DFT-LDA gives wurtzite AlN co-doped with Mg (8.33% of cation sites) and Si (8.33% of cation sites) ((0001) thin film, -2% epitaxial strain, one Al₄₀Mg₄Si₄N₄₈ SQS supercell, lowest unconstrained path found for ferroelectric switching of 48 f.u.) (remark: not checked against measurements) a transition-state energy for polarization switching, relative to the initial polar state of 92.0 meV per formula unit.

r²SCAN on r²SCAN+rVV10 geometries gives the reaction Si-CH3 + CH3OH → Si-OCH3 + CH4 of one molecule with one Si-CH3 bond in hydrogenated amorphous silicon carbide (SiC:H) with 42% H (modelled as Si40C44H60) (at one 1.89 Å bond picked for a low product, with the attacked Si bonded to 4 C, and the leaving C to 3 H and 1 Si at angles of 104°, 109° and 122° to the bond) (remark: not checked against measurements; the glass is a bond-switching model) an energy of the pre-reaction complex relative to the gas-phase molecule and the bare glass of 0.11 eV.

HSE predicts that Be on Ga's site next to interstitial H in zinc-blende GaSb [F-43m] (in its lowest form at each charge) (remark: not checked against measurements) has a P_min (q = 0), lowest principal value of the elastic dipole tensor Pij (P > 0 for expansion) of -1.5 eV, an intermediate eigenvalue of the elastic dipole tensor in charge state 0 (positive for lattice expansion) of -1.5 eV and a P1 in the 0 charge state (elastic dipole principal values ordered P1 ≥ P2 ≥ P3, positive for dilatation of the crystal) of 0.9 eV.

PBEsol ΔSCF on r²SCAN+rVV10 geometries gives a C atom (bonded to N and 3 C; one of 2 alike) of intact adsorbed Mo(NtBu)2(NMe2)2 on amorphous SiO₂ bearing 4.1 fluorine atoms per square nanometer (surface coverage 0.69 nm⁻²) (remark: its lab check passed, but had no case like this; one small patch, and a learned potential made the glass; the surface is metastable, as it has a lower form) an EB(C 1s) (adsorbate-free surface E_vac = 0, calibrated to one experimental line) of 291.83 eV.

r²SCAN+rVV10 gives the ligand transfer F* + Al(CH3)3 → CH3* + AlF(CH3)2, which hands CH3 to a top Hf atom (originally bonded to 6 F; already with 1 CH3 in place of as many F) on HfF4(100) (1.52 nm² cell) (remark: the product has a lower form) a new C–Hf bond length in the product of 2.22 Å.

HSE gives the Ta(Hf)-Y(Hf) associate in ferroelectric orthorhombic HfO₂ (charge -1, spin 1/2, about C1 symmetry, nucleus: Hf with 7 O at 2.04 to 2.23 Å, 3.45 Å from the atom with the most spin) (remark: hardly checked against measurements for such a metal; the electron may be partly the host's own; the isotropic part lacks core polarization) an isotropic hyperfine coupling constant of ¹⁷⁷Hf of 15.4 MHz and a dipolar ¹⁷⁷Hf hyperfine coupling constant T (A∥ = a_iso + 2T) of -0.33 MHz.

HISS predicts that a regular oxygen atom near the interface of Si₄O₅N₂ on silicon(001) (0.6 Å into the Si from interface 2, total charge +1, reaction: H in a bond of the channel → H on the interface's O) (remark: one path at one site in one model; an end point may not be fully relaxed; the path dips below its end; the reactants have a lower arrangement; not checked against measurements) has a reaction energy of 0.14 eV.

r²SCAN ΔSCF predicts that a Zn atom (neighbours O at 1.89, 2.01, 2.02 and 2.03 Å; nearest metal Zn at 2.72 Å; 2.65 Å from the defect) at an O vacancy (charge +2; the missing O was bonded to 1 In and 3 Zn; nearest metals Zn at 1.9 Å, Zn at 2.3 Å, In at 2.3 Å, Zn at 2.6 Å and Zn at 2.9 Å) in amorphous In-Zn oxide (In:Zn = 1:2) (remark: not checked against measurements; a learned potential made the glass; without the cell's charged background, about 0.2 eV higher per unit of positive charge) has a core-electron binding energy shift ΔCEBE of Zn 2p from the Zn mean in the defect-free film of 0.13 eV.

ωB97M(2) with measured sublimation enthalpies predicts that the reaction Ni(iPr-dad)2(g) + 5 CH3OH(g) → Ni(s) + 4 HCN(g) + 5 CO(g) + 12 CH4(g) (iPr-dad: 1,4-diisopropyl-1,4-diazabutadiene) (remark: the same calculation in ωB97M-V missed its lab check) has a ΔrH(298 K) of 0.88 eV.

RPBE//rev-vdW-DF2 predicts that the reaction Ru(CO)4* → Ru(CO)3* + CO* on Ru/Si-terminated CsCl-type RuSi(110) precovered with 5.1 Cl per nm² (in-plane cell area 0.97 nm²) (remark: the barrier may be too high, as the path starts above the reactants' lowest state; the saddle has no imaginary mode on a rigid slab; the layer rearranges into a higher form than its reference, and a lower one may exist; the clean surface's value is doubtful) has a transition-state energy relative to that on the clean surface, both referenced to the gas phase of 1.20 eV.

r²SCAN+rVV10//rev-vdW-DF2 gives the reaction SiH2I2* → SiH2I* + I* on Si-terminated C54-TiSi2(111) precovered with 15.4 F per nm² (1.36 nm² cell) (remark: the same calculation in rev-vdW-DF2 missed its lab check on clean surfaces' barriers; the surface itself rearranges; the layer rearranges into a lower form than its reference; the layer has a lower arrangement that the search missed; counts from the reactant's rearranged layer; the top may be too high, as its layer is in a higher form than the reactant's; may include a further rebuilding of the surface) a forward activation barrier from the adsorbed reactant of 2.69 eV.

LAK on r²SCAN geometries predicts that 4H-SiC (P63mc) doped with 7.6×10²⁰ cm⁻³ Be (1.56% of the C sublattice) (r2SCAN cell dimensions of the dopant-free crystal, periodic neutral dopants, k site 4-fold coordinated by Si, local point group 3m, spin-orbit effects excluded) (remark: not checked against measurements; another form is close in energy, and other methods may prefer it; one dopant per cell can't show mixed charge states) has a number of mobile carriers per dopant in the bands of the host of 0.00.

r²SCAN+rVV10 predicts that a short-circuited CoSi₂(001)/Hf₀.₅Zr₀.₅O₂(001)/CoSi₂(001) capacitor with a ferroelectric Pca2_1 film and Si-terminated electrodes (8 cation planes thick, ordered alloy, fluorite-type CoSi2 strained to fit the film, abrupt single-domain model, polarization counted from cubic fluorite, with 1/2 O removed for each outermost cation at its top interface, polarized toward the top interface, at the interface that the polarization points toward) (remark: not checked against measurements; the electrode is strained by up to 5.1%) has a number of contacts from film O to electrode Si, normalized by interface area of 3.8 per nm², a min. contact length (film O to electrode Si) of 1.75 Å, an avg. contact length, film O to electrode Si of 1.75 Å, a number of contacts from film Hf to electrode Si, normalized by interface area of 15.1 per nm², a min. contact length (film Hf to electrode Si) of 2.75 Å and an avg. contact length, film Hf to electrode Si of 2.88 Å.

PBEsol on r²SCAN+rVV10 geometries gives an MFM capacitor at V = 0 (film: Pca21 HfO₂ (001), both electrodes: TaN (111) with Ta termination) (single-domain slab with 8 cation planes, rock-salt-structured TaN strained to match it, abrupt contacts, P = 0 for cubic fluorite) (remark: not checked against measurements; an electrode reconstructed) an out-of-plane E-field in the film (negative if depolarizing) of 4.5 MV/cm.

LC-ωPBE-D3(BJ)/SMD//B3LYP-D4 gives the breaking of the silicon-silicon bond in SiF₃-Si(OH)₃ (a molecular model of silicon) by the HF₂⁻ ion in water (3 additional explicit H₂O, etchant at 1 mol L⁻¹, associative reaction path) (remark: this method missed its lab check) a G(TS4) − G(separated reactants) at 25 °C (TS4 involving 2 H transfers) of 51.0 kJ mol⁻¹ and a Gibbs free energy change from the separated reactants to the product complex at 25 °C of -167.4 kJ mol⁻¹.

r²SCAN on r²SCAN+rVV10 geometries predicts that a surface Ga atom (bonded to 3 N, and to N of the adsorbate; level with the adsorbate-free surface's top heavy atom) beside intact adsorbed SiMe3(NMe2) on bare GaN(10-10) (coverage 1.01 per nm²) (remark: at best metastable, as a reacted form is lower) has a ground-state Bader charge of Ga of 1.61 e and a Q_Bader of Ga (final state, incl. core-hole charge) of 1.91 e.